## cubic Mo in Im-3m, In solute substituting for Mo at the edge dislocation with Burgers vector 1/2⟨111⟩, Burgers vector 1/2⟨111⟩, line along ⟨112⟩, glide plane (110), one defect per 7.7 Å of line
RPBE on PBEsol geometries results
remark: the same calculation in r2SCAN missed its lab check in other metals
binding energy to the dislocation (positive if they attract): 1.12 eV

## cubic Si in Fd-3m, Si vacancy at the 90° Shockley partial dislocation, Burgers vector 1/6⟨112⟩, line along ⟨110⟩, glide plane (111), core structure: glide set, with the single-period reconstruction, one defect per 15.4 Å of line
HSE06 on r2SCAN geometries results
remark: the same calculation in r2SCAN missed its lab check
binding energy to the dislocation (positive if they attract, charge 0): 2.73 eV

## Rh in Fm-3m, Mo on Rh's site at the 1/2⟨110⟩ edge dislocation, Burgers vector 1/2⟨110⟩, line along ⟨112⟩, glide plane (111), one defect per 9.3 Å of line
DFT (PBEsol) results
remark: the same calculation in r2SCAN missed its lab check in other metals
binding energy to the dislocation (positive if they attract): 0.27 eV

## hexagonal Ru in P63/mmc, Ta substituting for Ru at the basal ⟨a⟩ edge dislocation, Burgers vector 1/3⟨11-20⟩, line along ⟨1-100⟩, glide plane (0001), one defect per 9.3 Å of line
DFT (PBEsol) results
remark: the same calculation in r2SCAN missed its lab check in other metals
binding energy to the dislocation (positive if they attract): 1.14 eV

## cubic GaAs in F-43m, Ga-site Mg in the core of the 30° Ga-core Shockley partial, Burgers vector 1/6⟨112⟩, line along ⟨110⟩, glide plane (111), core structure: glide set, with its core atoms paired along the line, one defect per 16.0 Å of line
DFT (r2SCAN) results
remark: this method missed its lab check in Si; includes the potential of a charged line, which depends on the cell
binding energy to the dislocation (positive if they attract, charge -1): 0.23 eV

## hexagonal SiC in P63mc, As_Si at the Si core of the basal-plane 30° Shockley partial dislocation, 4H polytype, Burgers vector 1/3⟨1-100⟩, line along ⟨11-20⟩, glide plane (0001), core structure: glide set, with its core atoms paired along the line, one defect per 12.3 Å of line
DFT (r2SCAN) results
remark: this method missed its lab check in Si
binding energy to the dislocation (positive if they attract, charge +1): 0.81 eV

## cubic Cu in Fm-3m, Zn solute substituting for Cu at the edge dislocation with Burgers vector 1/2⟨110⟩, Burgers vector 1/2⟨110⟩, line along ⟨112⟩, glide plane (111), one defect per 8.7 Å of line
DFT (PBEsol) results
remark: the same calculation in r2SCAN missed its lab check
binding energy to the dislocation (positive if they attract): 0.09 eV

## cubic Ge in Fd-3m, Li on an interstitial site at the Shockley partial with a 90° angle between Burgers vector and dislocation line, Burgers vector 1/6⟨112⟩, line along ⟨110⟩, glide plane (111), core structure: glide set, with the double-period reconstruction, one defect per 16.1 Å of line
HSE06 on r2SCAN geometries results
remark: the same calculation in r2SCAN missed its lab check in Si; an electronic state is unsure
binding energy to the dislocation (positive if they attract, Fermi level 0.04 eV above the valence band): 0.25 eV
binding energy to the dislocation (positive if they attract, Fermi level 0.61 eV above the valence band): 0.25 eV